DFT results

Within DFT (r2SCAN), NiSr4Ba in C2/c, monoclinic is found to have an elastic constant (C46) of 1.4 GPa.
TiW in P21/m was studied in DFT (r2SCAN), where its unscreened plasma energy of free electrons equals 4.20 eV, its least unscreened plasma energy over polarisations equals 3.67 eV, its lowest plasmon equals 15.11 eV, its plasmonic quality −ε1/ε2 at 633 nm equals 0.01, its sunlight absorbed by an opaque piece equals 37 % and its daylight through a 10 nm film equals 24 %.